[LDA] tetragonal AlNiRuTi in #99: enthalpy of formation = -0.67 eV atom⁻¹
[PET-OMAD-S (machine-learned potential)] monoclinic La₄S₄SeTe in #12: enthalpy of formation = -1.89 eV atom⁻¹
[LDA] rhombohedral CN₃Ti₄ in #166 (remark: doubtful: it includes the strain energy of another functional's geometry): enthalpy of formation = -1.89 eV atom⁻¹
[HSE06] monoclinic GeLi₂S₂Se₂Th in #10: enthalpy of formation = -1.30 eV atom⁻¹
[PBEsol] orthorhombic AlInPSb in #26: enthalpy of formation = -0.18 eV atom⁻¹
[LDA] hexagonal ScTa₂Zn₆ in #191 (remark: doubtful: it includes the strain energy of another functional's geometry): enthalpy of formation = -0.09 eV atom⁻¹
[optB88-vdW] hexagonal CoSiTi in #189: enthalpy of formation = -0.75 eV atom⁻¹
[PBEsol] NbZrTa2N4 in Pmm2: enthalpy of formation = -1.42 eV atom⁻¹
[r2SCAN+SOC] monoclinic Cu₂HgSe₃SnTe in #8: enthalpy of formation = -0.29 eV atom⁻¹
[PBEsol] monoclinic Al₃AsInN₃ in #6: enthalpy of formation = -0.71 eV atom⁻¹
[mBEEF] tetragonal Cu₃PY in #99: enthalpy of formation = -0.55 eV atom⁻¹
[N12] Ta5NbN6 in P-6: enthalpy of formation = -1.12 eV atom⁻¹